Simulation summary

optB88-vdW//rev-vdW-DF2 gives the reaction HCOOH* → COOH* + H* on Ir(111) precovered with 1.9 hfac per nm² (1.61 nm² cell, hfac: hexafluoroacetylacetonate) (remark: not checked against measurements) a reaction energy with each species adsorbed separately of -0.41 eV.
RPBE//rev-vdW-DF2 gives the elementary step SiH(CH3)3* + * → SiH(CH3)2* + CH3* on Cu(111) (remark: not checked against measurements) a reaction energy with each species adsorbed separately of 0.96 eV.
optB88-vdW//rev-vdW-DF2 predicts that the surface dissociation step CH3CHCH3* + * → CH3CHCH2* + H* on Si/Ti-terminated Ti5Si3(0001) (remark: not checked against measurements; the program warned about an electronic state) has a reaction energy with each species adsorbed separately of -0.83 eV.
optB88-vdW//rev-vdW-DF2 gives the reaction cyclo[CH2CH2CH2CHCH]* → cyclo[CH2CH2CHCHCH]* + H* on Si/Ti-terminated C54-TiSi2(131) (axes a < b < c) (remark: not checked against measurements) a reaction energy with each species adsorbed separately of 0.28 eV.
r²SCAN+rVV10//rev-vdW-DF2 gives the elementary step SiH2Cl2(ads) → SiH2Cl(ads) + Cl(ads) on CsCl-structured RuSi(110) terminated by both Ru and Si, at CO precoverage of 6.2 nm⁻² (surface cell area 0.97 nm²) (remark: not checked against measurements; the surface itself rearranges) a reaction energy with each species adsorbed separately of 0.02 eV.
HSE06-D3(BJ)//r²SCAN+rVV10 with a ωB97M-V cluster correction predicts that the etch step (*Si)2(*SiH)Si• + XeF2(g) → (*Si)2(*SiH)SiF + XeF(g) (the dangling bond taking F from XeF2) on Si(100)-(2×1), with one H on each dimer atom (1.18 nm² cell) (remark: not checked against measurements; other bonds change too) has a reaction energy ΔEr (free reactants → free products) of -3.53 eV, a relative energy of the adsorbed product state (separated reactants = 0) of -6.75 eV and a desorption energy of the gas-phase product of 3.22 eV.
RPBE//rev-vdW-DF2 gives the step TaBr* → Ta* + Br* on the Si-terminated TaSi2(10-12) surface with a Si precoverage of 15.7 nm⁻² (surface cell area 1.53 nm²) (remark: this method puts whole depositions too far uphill; the surface itself rearranges; the layer rearranges into a lower form than its reference; an adsorbed state may be short-lived; the layer has a lower arrangement that the search missed; the layer is metastable) a reaction energy with each species adsorbed separately of 0.79 eV.
r²SCAN+rVV10//rev-vdW-DF2 gives the reaction NH3* → NH2* + H* on Ru(10-15) precovered with 1.8 PhEt per nm² (1.69 nm² cell, PhEt: ethylbenzene) (remark: not checked against measurements) a reaction energy with each species adsorbed separately of -0.87 eV.
rev-vdW-DF2 on r²SCAN+rVV10 geometries gives the reaction La-O + NH3 → La-NH2 + H-O of one molecule with one La-O bond in amorphous La2Hf2O7 (at one 2.55 Å bond picked as typical, with the attacked La bonded to 8 O, and the leaving O to 1 Hf and 3 La at angles of 101°, 111° and 115° to the bond) (remark: the same calculation in r2SCAN+rVV10 missed its lab check on reaction energies; a learned potential made the glass; other bonds change too; the search is unsure in glasses with a metal; the attacked bond doesn't fully break; includes a lasting rearrangement of the glass) a product-state energy with the free molecule plus empty glass as the zero of energy (negative = more stable) of 1.37 eV.
RPBE//rev-vdW-DF2 gives Ir(CO)* → Ir* + CO* on the Al/Ir-terminated IrAl(110) surface with 6.8 Al(CH3) nm⁻² preadsorbed (surface cell area 1.02 nm²) (remark: this method puts whole depositions too far uphill; the layer rearranges into a higher form than its reference, and a lower one may exist) a reaction energy with each species adsorbed separately of 2.16 eV.
r²SCAN+rVV10//rev-vdW-DF2 predicts that the reaction Si3H8* → SiH3SiH2SiH2* + H* on Co/Si-terminated CoSi(100) precovered with 0.6 iPr-dad per nm² (1.56 nm² cell, iPr-dad: 1,4-diisopropyl-1,4-diazabutadiene) (remark: not checked against measurements; an adsorbate has partly split; an adsorbed state may be short-lived; it may split as it lands; the slab's lower magnetic state isn't used) has a reaction energy with each species adsorbed separately of -0.62 eV.
RPBE//rev-vdW-DF2 gives the reaction NH* + O* → OH* + N* on Si-terminated CoSi2(111) precovered with 9.9 N per nm² (1.12 nm² cell) (remark: not checked against measurements; the surface itself rearranges; the layer rearranges into a higher form than its reference, and a lower one may exist; an adsorbed state may be short-lived; may include a further rebuilding of the surface) a reaction energy with each species adsorbed separately of -0.08 eV.
rev-vdW-DF2 on r²SCAN+rVV10 geometries gives the reaction Si-C + CH3OH → Si-OCH3 + H-C of one molecule with one Si-C bond in amorphous SiBCN with 8% H (modelled as Si28B24N54C8H10) (at one 1.77 Å bond picked for a low product, with the attacked Si bonded to 2 N and 1 C, and the leaving C to 1 B and 2 Si at angles of 110° and 117° to the bond) (remark: the same calculation in r2SCAN+rVV10 missed its lab check on reaction energies; the glass is a bond-switching model; other bonds change too; this glass's gap and easiest reactions may be those of defects; the molecule splits at another bond first; the attacked bond doesn't fully break) a product-state energy with the free molecule plus empty glass as the zero of energy (negative = more stable) of -2.90 eV.
RPBE//r²SCAN+rVV10 predicts that the reaction SiH3* → SiH2* + H* (further dissociation; following SiH3(NiPr2) → SiH3* + NiPr2*; the grafted Si is bonded to one N of the surface) on bare β-Si3N4(0001) (1.50 nm² cell) (remark: not checked against measurements) has an energy change of the reaction of 0.26 eV and a reaction energy (to the product, at the best site found) of -0.95 eV.
rev-vdW-DF2 on r²SCAN+rVV10 geometries predicts that the reaction Hf-O + CH3OH → Hf-OCH3 + H-O of one molecule with one Hf-O bond in non-crystalline HfSiO4 (single site chosen for low TS energy, bond length: 2 Å, attacked Hf coordination: 6 O, leaving O coordination: 1 Si + 1 Hf, bond angle at that O: 164°) (remark: the same calculation in r2SCAN+rVV10 missed its lab check on reaction energies; a learned potential made the glass; other bonds change too; the search is unsure in glasses with a metal) has a product-state energy with the free molecule plus empty glass as the zero of energy (negative = more stable) of -0.77 eV.
r²SCAN+rVV10//rev-vdW-DF2 gives the reaction SiH2Cl2* → SiH2Cl* + Cl* on Si-terminated MnP-type RhSi(011) (axes b < a < c) precovered with 4.4 CH2CHCH2 per nm² (1.58 nm² cell) (remark: not checked against measurements; the layer rearranges into a higher form than its reference, and a lower one may exist) a reaction energy with each species adsorbed separately of -0.19 eV.
rev-vdW-DF2//r²SCAN+rVV10 gives the reaction O-H* + MoO2Cl2 → O-MoO2Cl* + HCl (first ligand exchange) on monoclinic HfO2(-111) bearing 2.3 terminal OH, 2.3 bridging OH and 2.3 H2O per nm² (hydroxylated) (1.31 nm² supercell) (remark: not checked against measurements; other bonds change too) a reaction energy after byproduct desorption, relative to the separated reactants of -1.11 eV, a relative energy of the adsorbed product state before desorption (separated reactants = 0) of -1.58 eV and a desorption energy E_des of the gaseous product of 0.47 eV.
optB88-vdW//rev-vdW-DF2 gives the reaction Si(CH3)(CHCH2)* → SiCH3* + CH2CH* on Al/Cu-terminated η2-CuAl(001) (axes b < c < a) (remark: not checked against measurements) a reaction energy with each species adsorbed separately of 0.16 eV.
optB88-vdW//rev-vdW-DF2 gives Me-amd release from adsorbed SiI3N(C(CH3)(NCH3))(CH3) to give adsorbed Me-amd and adsorbed SiI3 on Ni/Si-terminated NiSi(010) (axes b < a < c) (Me-amd: N,N'-dimethylacetamidinate) (remark: not checked against measurements; a lower, chelated state may have been missed; an adsorbate has partly split) a reaction energy with each species adsorbed separately of -1.68 eV.
r²SCAN+rVV10//rev-vdW-DF2 gives the reaction HCOOH* → COOH* + H* on Mo(321) precovered with 1.2 C6H6 per nm² (1.67 nm² cell) (remark: not checked against measurements) a reaction energy with each species adsorbed separately of -0.68 eV.
rev-vdW-DF2//r²SCAN+rVV10 gives the etch step *WCl2 + *Cl → WCl3(g) (the W is an adatom, and takes Cl from the terrace) on W(110) whose terrace holds 0.9 Cl atoms per nm² (1.13 nm² surface cell) (remark: not checked against measurements; the open-shell product is less sure) a ΔEr for forming the separated products of 6.65 eV.
r²SCAN+rVV10//rev-vdW-DF2 predicts that the reaction Al(CH3CH(CH2)CH3)(EtCp)* → Al(CH3CH(CH2)CH3)* + (EtCp)* on Al/Ru-terminated RuAl(110) (remark: this method puts whole depositions too far uphill; an adsorbate's ring lies on the surface, and has nearly left its metal; the slab's lower magnetic state isn't used) has a reaction energy with each species adsorbed separately of -0.55 eV.
r²SCAN+rVV10//rev-vdW-DF2 predicts that HfNCl3* dissociation to HfCl3* and N* on HfN(100) with mixed Hf/N termination (remark: this method puts whole depositions too far uphill) has a reaction energy with each species adsorbed separately of 2.85 eV.
RPBE//rev-vdW-DF2 predicts that the elementary step CH2NH* + * → CH2* + NH* on Al-terminated Ni2Al3(10-11) (remark: not checked against measurements) has a reaction energy with each species adsorbed separately of -0.79 eV.